According to r²SCAN, Sr2NiPtZn6 in Fm-3m has a highest NQR line (Zn) of 11.6 MHz.
According to r2SCAN+U+rVV10, Cs2CdMnCl6 in Fm-3m, cubic has a highest NQR line (Mn) of 0.048 MHz, a field gradient Vzz (Cl) of 11.5 ×10²¹ V/m², a field gradient's asymmetry (Cl) of 0.00, a quadrupole coupling size (Cl) of 22.7 MHz and a highest NQR line (Cl) of 11.3 MHz.